formula  symmetry  system  measured  functional  remark  result
hexagonal InGaS₂  P6̄m2, No. 187  -  -  PBE+D4  -  theoretical VBM–CBM gap 0.9 eV
hexagonal MgAl₂SiO₆  P6̄m2, No. 187  -  -  DFT-r2SCAN  -  theoretical minimum vertical band gap 1.982 eV
rhombohedral InAl₄Sb₅  R3m, No. 160  on the lattice of InGa4Sb5  -  DFT-PBE  -  theoretical VBM–CBM gap 0.6 eV
In5PSb4  R3m  -  -  PBE+D3(BJ)  doubtful  average DOS within approximately ±0.2 eV of the Fermi level 0.047 states/eV per atom
tetragonal Mg₂PbAsBr₃  P4/mmm, No. 123  -  -  DFT-PBE  without LO-TO splitting  highest Γ-point phonon frequency 177 cm⁻¹
tetragonal Ba₂MgCrO₆  P4/mmm, No. 123  -  -  CHGNet 0.3.0 (machine-learned potential)  without LO-TO splitting  highest Γ-point phonon frequency 616 cm⁻¹
trigonal AgSbSe₂  P3m1, No. 156  -  AgSbSe2 (Fm-3m): band gap = 0.58 eV (298 K)  GW (G0W0 from PBE)  -  theoretical VBM–CBM gap 0.7 eV
Al4GeSiS10  Pmn21  +1.6% biaxial strain in the (001) plane  -  DFT-PBE  -  V/N 22 Å3/atom
hexagonal MoCo₂  P6₃/mmc, No. 194  -  -  EAM (force field)  without LO-TO splitting  highest Γ-point phonon frequency 403 cm⁻¹
monoclinic Na₃F₂Cl  C2/m, No. 12  -  -  DFT-PBEsol  -  average ε_∞ 2.178; mean long-wavelength refractive index 1.476
monoclinic FeCoNi₂B₄  Pm, No. 6  -1.2% uniaxial strain along [100]  -  DFT-PBE  -  cell length a 3.879 Å; lattice constant b 3.008 Å; c-axis lattice parameter 5.411 Å; volumetric mass density 7.245 g/cc; nearest-neighbor distance averaged over all atoms 1.947 Å; shortest B–neighbor distance in the first coordination shell 1.788 Å
trigonal MgHgSe₂  P3m1, No. 156  -  -  SevenNet-l3i5 (machine-learned potential)  -  V/N 29 Å3/atom
WMoO6  P21/m  P21/m order with 0% unlike pairs  -  DFT (LDA)  doubtful: it includes the strain energy of another functional's geometry  ΔH_f -2.3 eV/atom
hexagonal Ta₃Mn₃Sn₂  P6̄m2, No. 187  -  -  MACE-MPA-0 (machine-learned potential)  -  V/N 17 Å3/atom
trigonal Ti₃ReS₅Se₃  P3m1, No. 156  on the lattice of Mo3ReS5Se3  -  DFT-HSE06  -  net magnetic moment μ 0.1 Bohr magnetons per atom
orthorhombic CoPt₂Ni  Pmm2, No. 25  -  -  DFT-PBE  -  net magnetic moment μ 0.8 Bohr magnetons per atom